First-principles data

ordered Ta<sub>2</sub>W<sub>0.5</sub>Mo<sub>0.5</sub> in P4/mmm by PET-MAD-S 1.6 (machine-learned potential) -> K<sub>0</sub> 165 GPa
FeCo<sub>2</sub>Pd<sub>2</sub>Pt in Cm by SevenNet-l3i5 (machine-learned potential) -> mean atomic volume 13.6 Å3/atom
TiPt in Pnma, (010) surface, 8.9 Å film by PBEsol -> density of electronic states g(E) within roughly 0.2 eV on either side of the Fermi level 1.296 states/eV per atom
ordered Hg<sub>0.4</sub>Zn<sub>0.6</sub>Te in Cm by PBEsol (remark: doubtful: the gap is so narrow that the bands may be inverted) -> average electron effective mass 0.03 m0